Simulation summary

Compound	Space group	Case	Functional	Remark	Common logarithm of the equilibrium S-to-host atom ratio in solid solution at 100 °C	Common logarithm of the equilibrium S-to-host atom ratio in solid solution at 400 °C	Common logarithm of the equilibrium S-to-host atom ratio in solid solution at 800 °C
W (tungsten)	Pm3̄n	sulfur in an interstitial position, H₂S/H₂ atmosphere at 1 bar per gas, in the absence of compound formation	r2SCAN	not checked against measurements	-59.8	-34.5	-22.7
Al	Fm-3m	S trapped at a vacancy, vacancies in equilibrium, under 1 bar of S2, if no compound forms	RPBE on rescaled r2SCAN geometries	not checked against measurements	-6.9	-5.2	-4.4